First-principles data

harmonic transition-state theory on optB88-vdW//rev-vdW-DF2 predicts that the decomposition of surface-bound MoO2Br2 to surface-bound MoO2Br and Br on Mo(110) with 10.7 coadsorbed O atoms per nm² (lateral cell area: 1.12 nm²) (remark: the same calculation in rev-vdW-DF2 missed its lab check on clean surfaces' barriers; the layer rearranges into a higher form than its reference, and a lower one may exist; the layer has a lower arrangement that the search missed; the barrier may be too high, as the path starts above the reactants' lowest state) has a log10 of the site-normalized backward rate constant in s⁻¹ at unit coverages, 300 °C of 1.7.

harmonic transition-state theory on optB88-vdW//rev-vdW-DF2 gives the dissociation of adsorbed RuH(PF3)4 into adsorbed Ru(PF3)4 and H on Ru(0001) (remark: the same calculation in rev-vdW-DF2 missed its lab check on barriers; the barrier may be too low, as DFT didn't follow the whole path) a log10 of the site-normalized backward rate constant in s⁻¹ at unit coverages, 300 °C of 5.3.